DFT results

MoVTe₄ in #187 by PBE (remark: doubtful: it includes the strain energy of another functional's geometry) => energy of formation -0.3 eV per atom
HgSnAsBi in #160 by PBE => volume 35 Å³ per atom
ReSSe, atomically thin sheet by WC (remark: doubtful) => work function 4.3 eV
Rb₄CuSbBr₃ in #187 by PBEsol (remark: doubtful: it includes the strain energy of another functional's geometry) => energy of formation -1.1 eV per atom
Sn₉Pb₃O₁₆ in #21 by r2SCAN => energy of formation -1.3 eV per atom
TiTaW₆ in #47 by SCAN => density of states within about 0.2 eV of the Fermi level 0.496 states/eV per atom
Ag₃Cu₃Sn₂ in #6, -3% biaxial strain in the (001) plane by r2SCAN => density of states within about 0.2 eV of the Fermi level 0.246 states/eV per atom
Pb₂HgS₃ in #164 by rSCAN => hole mass (harmonic mean over directions) 0.336 m_e
In₆PAs₃Sb₂ in #25 by LDA => energy of formation -0.1 eV per atom
24R-silicon carbide in #160 by WC (remark: doubtful: it includes the strain energy of another functional's geometry) => energy of formation -0.3 eV per atom [expt.: SiC (β, cubic, F-43m): formation enthalpy -65.3 kJ/mol (298 K)]
In4PAs3 in P-43m by MS2 => computed smallest direct gap 0.223 eV
CdHfO3 in C2/m by HSE06@PBE => computed band gap 4.1 eV